amorphous InGaZnO$_4$ (a-InGaZnO$_4$), O atom (bonded to 1 Ga and 2 Zn; 3.93 Å from the defect) at interstitial H (charge +1; as a hydroxyl; nearest metals Zn at 2.3 Å, Zn at 2.3 Å, Zn at 2.5 Å, In at 2.6 Å and Ga at 2.9 Å) by DFT (r2SCAN) (remark: not checked against measurements; a learned potential made the glass; without the cell's charged background, about 0.2 eV higher per unit of positive charge; with the core hole its sign may differ) -> initial-state O 1s binding-energy shift (relative to its element's mean in the defect-free film) 0.55 eV, initial-state O 1s binding-energy shift (relative to the same atom without the defect) 0.18 eV
amorphous indium gallium zinc oxide with an atomic ratio of In:Ga:Zn = 1:1:2, O atom (bonded to 1 In, 1 Ga and 1 Zn; 3.45 Å from the defect) at interstitial H (charge +1; as a hydroxyl; nearest metals Zn at 2.3 Å, Zn at 2.5 Å, Ga at 2.5 Å, In at 2.9 Å and Ga at 3.0 Å) by DFT (r2SCAN) (remark: not checked against measurements; a learned potential made the glass; without the cell's charged background, about 0.2 eV higher per unit of positive charge; with the core hole its sign may differ) -> initial-state O 1s binding-energy shift (relative to its element's mean in the defect-free film) -0.30 eV, initial-state O 1s binding-energy shift (relative to the same atom without the defect) 0.18 eV
amorphous gallium zinc oxide with an atomic Ga:Zn ratio of 1:1, O atom (bonded to 2 Ga and 1 Zn; 2.61 Å from the defect) at interstitial H (charge -1; as H on metal; nearest metals Zn at 1.6 Å, Ga at 2.6 Å, Zn at 2.6 Å, Zn at 3.0 Å and Ga at 3.1 Å) by DFT (r2SCAN) (remark: not checked against measurements; a learned potential made the glass; usually not the lowest form at this charge; without the cell's charged background, about 0.2 eV higher per unit of positive charge; with the core hole its sign may differ) -> initial-state O 1s binding-energy shift (relative to its element's mean in the defect-free film) -0.26 eV, initial-state O 1s binding-energy shift (relative to the same atom without the defect) -0.09 eV
amorphous indium gallium zinc oxide with an atomic ratio of In:Ga:Zn = 2:3:1, O atom (bonded to 2 In and 2 Ga; 3.67 Å from the defect) at interstitial H (charge -1; as a hydroxyl; nearest metals Ga at 2.5 Å, In at 2.5 Å, Ga at 2.6 Å, Ga at 3.0 Å and Ga at 3.0 Å) by DFT (r2SCAN) (remark: not checked against measurements; a learned potential made the glass; it may ionize in a larger cell; metals trap two of the electrons, and in HSE06 such forms are almost never as stable as charge +1; without the cell's charged background, about 0.2 eV higher per unit of positive charge; with the core hole its sign may differ) -> initial-state O 1s binding-energy shift (relative to its element's mean in the defect-free film) 1.01 eV, initial-state O 1s binding-energy shift (relative to the same atom without the defect) -0.21 eV
amorphous In-Ga oxide (In:Ga = 1:2), O atom (bonded to 3 Ga; 3.78 Å from the defect) at interstitial H (charge +1; as a hydroxyl; nearest metals Ga at 2.4 Å, Ga at 2.4 Å, Ga at 2.7 Å, Ga at 2.8 Å and Ga at 3.0 Å) by DFT (r2SCAN) (remark: not checked against measurements; a learned potential made the glass; includes a lasting rearrangement of the glass; without the cell's charged background, about 0.2 eV higher per unit of positive charge; with the core hole its sign may differ) -> initial-state O 1s binding-energy shift (relative to its element's mean in the defect-free film) 0.00 eV, initial-state O 1s binding-energy shift (relative to the same atom without the defect) -0.02 eV
amorphous In-Ga-Zn oxide (In:Ga:Zn = 5:1:3), O atom (bonded to 3 In and 1 Zn; to 3 In without the defect; 3.73 Å from the defect) at an O vacancy holding one H (charge -1; as H on metal; the missing O was bonded to 3 In and 1 Zn; nearest metals In at 1.7 Å, Zn at 2.1 Å, In at 2.5 Å, In at 2.6 Å and In at 3.4 Å) by DFT (r2SCAN) (remark: not checked against measurements; a learned potential made the glass; it may ionize in a larger cell; metals trap two of the electrons, and in HSE06 such forms are almost never as stable as charge +1; without the cell's charged background, about 0.2 eV higher per unit of positive charge; with the core hole its sign may differ) -> initial-state O 1s binding-energy shift (relative to its element's mean in the defect-free film) -0.32 eV, initial-state O 1s binding-energy shift (relative to the same atom without the defect) -0.28 eV
amorphous In-Ga-Zn oxide (In:Ga:Zn = 4:1:1), O atom (bonded to 2 In, 1 Ga and 1 Zn; 3.74 Å from the defect) at interstitial H (charge -1; as H on metal; nearest metals In at 1.8 Å, In at 2.5 Å, In at 2.9 Å, Zn at 3.3 Å and Zn at 3.5 Å) by DFT (r2SCAN) (remark: not checked against measurements; a learned potential made the glass; usually not the lowest form at this charge; includes a lasting rearrangement of the glass; without the cell's charged background, about 0.2 eV higher per unit of positive charge; with the core hole its sign may differ) -> initial-state O 1s binding-energy shift (relative to its element's mean in the defect-free film) -0.07 eV, initial-state O 1s binding-energy shift (relative to the same atom without the defect) -0.21 eV
amorphous indium gallium zinc oxide with an atomic ratio of In:Ga:Zn = 3:1:2, O atom (bonded to 1 In, 1 Ga and 2 Zn; 2.85 Å from the defect) at interstitial H (charge -1; as H on metal; nearest metals Zn at 1.8 Å, In at 1.9 Å, In at 2.8 Å, Zn at 3.1 Å and Ga at 3.3 Å) by DFT (r2SCAN) (remark: not checked against measurements; a learned potential made the glass; usually not the lowest form at this charge; without the cell's charged background, about 0.2 eV higher per unit of positive charge; with the core hole its sign may differ) -> initial-state O 1s binding-energy shift (relative to its element's mean in the defect-free film) 0.26 eV, initial-state O 1s binding-energy shift (relative to the same atom without the defect) -0.05 eV
amorphous gallium zinc oxide with an atomic Ga:Zn ratio of 1:2, O atom (bonded to 1 Ga and 2 Zn; 2.86 Å from the defect) at an O vacancy holding one H (charge -1; as H on metal; the missing O was bonded to 2 Ga and 1 Zn; nearest metals Ga at 1.6 Å, Ga at 1.7 Å, Zn at 2.1 Å, Zn at 2.6 Å and Zn at 3.5 Å) by DFT (r2SCAN) (remark: not checked against measurements; a learned potential made the glass; metals trap two of the electrons, and in HSE06 such forms are almost never as stable as charge +1; without the cell's charged background, about 0.2 eV higher per unit of positive charge; with the core hole its sign may differ) -> initial-state O 1s binding-energy shift (relative to its element's mean in the defect-free film) -0.18 eV, initial-state O 1s binding-energy shift (relative to the same atom without the defect) -0.11 eV
amorphous In-Zn oxide (In:Zn = 1:3), O atom (bonded to 1 In and 3 Zn; 2.81 Å from the defect) at interstitial H (charge -1; as H on metal; nearest metals Zn at 1.7 Å, Zn at 1.8 Å, In at 2.7 Å, Zn at 2.7 Å and Zn at 2.9 Å) by DFT (r2SCAN) (remark: not checked against measurements; a learned potential made the glass; usually not the lowest form at this charge; without the cell's charged background, about 0.2 eV higher per unit of positive charge; with the core hole its sign may differ) -> initial-state O 1s binding-energy shift (relative to its element's mean in the defect-free film) 0.05 eV, initial-state O 1s binding-energy shift (relative to the same atom without the defect) -0.05 eV
amorphous indium gallium zinc oxide with an atomic ratio of In:Ga:Zn = 1:1:4, O atom (neighbours Ga at 1.83 Å (which has 4 O), Zn at 1.92 Å (4 O), Zn at 1.98 Å (4 O)), non-defective cell, melt-quench realization 2 by DFT (r2SCAN) (remark: not checked against measurements; a learned potential made the glass) -> initial-state O 1s binding-energy shift (relative to its element's mean in the defect-free film) -0.12 eV
amorphous indium gallium zinc oxide with an atomic ratio of In:Ga:Zn = 1:2:1, O atom (bonded to 2 In and 1 Ga; 3.80 Å from the defect) at an O vacancy holding one H (charge +1; as H on metal; the missing O was bonded to 1 In and 2 Ga; nearest metals Ga at 1.8 Å, In at 1.9 Å, Ga at 2.2 Å, Ga at 3.6 Å and Ga at 3.7 Å) by DFT (r2SCAN) (remark: not checked against measurements; a learned potential made the glass; includes a lasting rearrangement of the glass; without the cell's charged background, about 0.2 eV higher per unit of positive charge; with the core hole its sign may differ) -> initial-state O 1s binding-energy shift (relative to its element's mean in the defect-free film) -0.35 eV, initial-state O 1s binding-energy shift (relative to the same atom without the defect) -0.07 eV
amorphous indium gallium zinc oxide with an atomic ratio of In:Ga:Zn = 3:1:1, O atom (bonded to 3 In and 1 Zn; 3.06 Å from the defect) at an O vacancy (charge 0; the missing O was bonded to 2 In and 1 Ga; nearest metals Ga at 1.6 Å, In at 1.9 Å, In at 2.6 Å, In at 3.5 Å and In at 3.7 Å) by DFT (r2SCAN) (remark: not checked against measurements; a learned potential made the glass; it may ionize in a larger cell; with the core hole its sign may differ) -> initial-state O 1s binding-energy shift (relative to its element's mean in the defect-free film) -0.46 eV, initial-state O 1s binding-energy shift (relative to the same atom without the defect) -0.04 eV
amorphous Ga2O3, O atom (bonded to 3 Ga; 2.49 Å from the defect) at an O vacancy holding one H (charge +1; as H on metal; the missing O was bonded to 3 Ga; nearest metals Ga at 1.8 Å, Ga at 1.8 Å, Ga at 2.6 Å, Ga at 3.1 Å and Ga at 3.4 Å) by DFT (r2SCAN) (remark: not checked against measurements; a learned potential made the glass; without the cell's charged background, about 0.2 eV higher per unit of positive charge; with the core hole its sign may differ) -> initial-state O 1s binding-energy shift (relative to its element's mean in the defect-free film) 0.24 eV, initial-state O 1s binding-energy shift (relative to the same atom without the defect) 0.37 eV
amorphous indium zinc oxide with an atomic In:Zn ratio of 1:2, O atom (bonded to 3 In and 1 Zn; 2.68 Å from the defect) at an O vacancy (charge +2; the missing O was bonded to 4 In; nearest metals In at 2.1 Å, In at 2.2 Å, In at 2.4 Å, In at 2.8 Å and Zn at 3.0 Å) by DFT (r2SCAN) (remark: not checked against measurements; a learned potential made the glass; includes a lasting rearrangement of the glass; without the cell's charged background, about 0.2 eV higher per unit of positive charge; with the core hole its sign may differ) -> initial-state O 1s binding-energy shift (relative to its element's mean in the defect-free film) 0.12 eV, initial-state O 1s binding-energy shift (relative to the same atom without the defect) -0.07 eV
amorphous indium gallium zinc oxide with an atomic ratio of In:Ga:Zn = 2:1:2, O atom (bonded to 1 In and 2 Zn; 3.34 Å from the defect) at an O vacancy (charge 0; the missing O was bonded to 1 In, 1 Ga and 1 Zn; nearest metals Ga at 1.5 Å, Zn at 1.6 Å, In at 2.2 Å, Zn at 3.3 Å and Zn at 3.4 Å) by DFT (r2SCAN) (remark: not checked against measurements; a learned potential made the glass; with the core hole its sign may differ) -> initial-state O 1s binding-energy shift (relative to its element's mean in the defect-free film) -0.39 eV, initial-state O 1s binding-energy shift (relative to the same atom without the defect) -0.04 eV
amorphous indium gallium oxide with an atomic In:Ga ratio of 3:1, O atom (bonded to 3 In and 1 Ga; 3.17 Å from the defect) at an O vacancy holding one H (charge -1; as H on metal; the missing O was bonded to 4 In; nearest metals Ga at 1.6 Å, In at 2.2 Å, In at 2.3 Å, In at 2.6 Å and In at 3.7 Å) by DFT (r2SCAN) (remark: not checked against measurements; a learned potential made the glass; it may ionize in a larger cell; metals trap two of the electrons, and in HSE06 such forms are almost never as stable as charge +1; without the cell's charged background, about 0.2 eV higher per unit of positive charge; with the core hole its sign may differ) -> initial-state O 1s binding-energy shift (relative to its element's mean in the defect-free film) 0.21 eV, initial-state O 1s binding-energy shift (relative to the same atom without the defect) -0.23 eV
amorphous indium zinc oxide with an atomic In:Zn ratio of 1:1, O atom (bonded to 2 In and 2 Zn; 3.63 Å from the defect) at an O vacancy (charge 0; the missing O was bonded to 1 In and 3 Zn; nearest metals Zn at 1.4 Å, Zn at 1.8 Å, Zn at 1.9 Å, In at 2.3 Å and Zn at 3.0 Å) by DFT (r2SCAN) (remark: not checked against measurements; a learned potential made the glass; with the core hole its sign may differ) -> initial-state O 1s binding-energy shift (relative to its element's mean in the defect-free film) -0.40 eV, initial-state O 1s binding-energy shift (relative to the same atom without the defect) 0.03 eV
amorphous indium gallium zinc oxide with an atomic ratio of In:Ga:Zn = 4:2:3, O atom (neighbours Ga at 1.89 Å (which has 4 O), Ga at 2.11 Å (5 O), In at 2.16 Å (5 O), Zn at 2.17 Å (4 O); 1.68 Å from the defect) at an O vacancy (charge +2; the missing O was bonded to 1 In, 1 Ga and 1 Zn; nearest metals Zn at 2.0 Å, Ga at 2.5 Å, In at 2.5 Å, Zn at 3.2 Å and Ga at 3.6 Å) by DFT (r2SCAN) (remark: not checked against measurements; a learned potential made the glass; without the cell's charged background, about 0.2 eV higher per unit of positive charge; with the core hole its sign may differ) -> initial-state O 1s binding-energy shift (relative to its element's mean in the defect-free film) 1.33 eV, initial-state O 1s binding-energy shift (relative to the same atom without the defect) 0.96 eV
amorphous indium gallium zinc oxide with an atomic ratio of In:Ga:Zn = 5:1:6, O atom (of a hydroxyl; neighbours Zn at 2.09 Å (which has 5 O), In at 2.13 Å (6 O); H at 0.978 Å; 0.98 Å from the defect) at interstitial H (charge -1; as a hydroxyl; nearest metals In at 2.5 Å, In at 2.6 Å, Zn at 2.6 Å, Zn at 2.7 Å and In at 2.9 Å) by DFT (r2SCAN) (remark: not checked against measurements; a learned potential made the glass; it may ionize in a larger cell; metals trap two of the electrons, and in HSE06 such forms are almost never as stable as charge +1; includes a lasting rearrangement of the glass; without the cell's charged background, about 0.2 eV higher per unit of positive charge; with the core hole its sign may differ) -> initial-state O 1s binding-energy shift (relative to its element's mean in the defect-free film) -0.26 eV, initial-state O 1s binding-energy shift (relative to the same atom without the defect) -0.06 eV
amorphous indium gallium oxide with an atomic In:Ga ratio of 2:1, O atom (bonded to 2 In and 2 Ga; 3.28 Å from the defect) at interstitial H (charge +1; as a hydroxyl; nearest metals Ga at 2.3 Å, Ga at 2.5 Å, In at 2.7 Å, In at 3.1 Å and In at 3.3 Å) by DFT (r2SCAN) (remark: not checked against measurements; a learned potential made the glass; includes a lasting rearrangement of the glass; without the cell's charged background, about 0.2 eV higher per unit of positive charge; with the core hole its sign may differ) -> initial-state O 1s binding-energy shift (relative to its element's mean in the defect-free film) 0.73 eV, initial-state O 1s binding-energy shift (relative to the same atom without the defect) -0.15 eV
amorphous indium zinc oxide with an atomic In:Zn ratio of 5:1, O atom (bonded to 3 In; 3.55 Å from the defect) at an O vacancy holding two H (charge +2; as one H on metal and a hydroxyl; the missing O was bonded to 4 In and 1 Zn; nearest metals Zn at 2.0 Å, In at 2.3 Å, In at 2.6 Å, In at 2.7 Å and In at 2.8 Å) by DFT (r2SCAN) (remark: not checked against measurements; a learned potential made the glass; without the cell's charged background, about 0.2 eV higher per unit of positive charge; with the core hole its sign may differ) -> initial-state O 1s binding-energy shift (relative to its element's mean in the defect-free film) -0.04 eV, initial-state O 1s binding-energy shift (relative to the same atom without the defect) 0.03 eV
amorphous Ga-Zn oxide (Ga:Zn = 1:5), O atom (bonded to 5 Zn; 3.12 Å from the defect) at interstitial H (charge +1; as a hydroxyl; nearest metals Zn at 2.4 Å, Zn at 2.5 Å, Zn at 2.5 Å, Zn at 2.6 Å and Zn at 2.6 Å) by DFT (r2SCAN) (remark: not checked against measurements; a learned potential made the glass; without the cell's charged background, about 0.2 eV higher per unit of positive charge; with the core hole its sign may differ) -> initial-state O 1s binding-energy shift (relative to its element's mean in the defect-free film) -0.11 eV, initial-state O 1s binding-energy shift (relative to the same atom without the defect) 0.07 eV
amorphous gallium zinc oxide with an atomic Ga:Zn ratio of 5:1, O atom (bonded to 3 Ga; 3.42 Å from the defect) (the higher in shift of 2 such) at an O vacancy holding one H (charge +1; as H on metal; the missing O was bonded to 2 Ga and 1 Zn; nearest metals Ga at 1.9 Å, Ga at 2.0 Å, Ga at 3.2 Å, Ga at 3.3 Å and Zn at 3.5 Å) by DFT (r2SCAN) (remark: not checked against measurements; a learned potential made the glass; without the cell's charged background, about 0.2 eV higher per unit of positive charge; with the core hole its sign may differ) -> initial-state O 1s binding-energy shift (relative to its element's mean in the defect-free film) 0.04 eV, initial-state O 1s binding-energy shift (relative to the same atom without the defect) -0.29 eV
amorphous indium gallium zinc oxide with an atomic ratio of In:Ga:Zn = 2:1:1, O atom (bonded to 2 In and 1 Ga; 3.96 Å from the defect) at an O vacancy holding one H (charge +1; as H on metal; the missing O was bonded to 2 In and 1 Ga; nearest metals In at 2.1 Å, In at 2.4 Å, Zn at 2.6 Å, Ga at 2.7 Å and Zn at 3.1 Å) by DFT (r2SCAN) (remark: not checked against measurements; a learned potential made the glass; without the cell's charged background, about 0.2 eV higher per unit of positive charge; with the core hole its sign may differ) -> initial-state O 1s binding-energy shift (relative to its element's mean in the defect-free film) 0.20 eV, initial-state O 1s binding-energy shift (relative to the same atom without the defect) 0.07 eV
amorphous indium gallium zinc oxide with an atomic ratio of In:Ga:Zn = 10:1:1, O atom (bonded to 4 In; 2.63 Å from the defect) at an O vacancy (charge +2; the missing O was bonded to 4 In; nearest metals In at 2.3 Å, In at 2.4 Å, In at 2.4 Å, In at 2.8 Å and In at 3.4 Å) by DFT (r2SCAN) (remark: not checked against measurements; a learned potential made the glass; without the cell's charged background, about 0.2 eV higher per unit of positive charge; with the core hole its sign may differ) -> initial-state O 1s binding-energy shift (relative to its element's mean in the defect-free film) 0.63 eV, initial-state O 1s binding-energy shift (relative to the same atom without the defect) 0.35 eV